DFT results

cubic Cu (space group Fm3̄m), W_Cu + O_i defect complex, 108-site supercell, 3.11 Å apart, sharing 3 host neighbours, O beside 6 Cu | DFT-r2SCAN | shortest O-Cu distance: 1.97 Å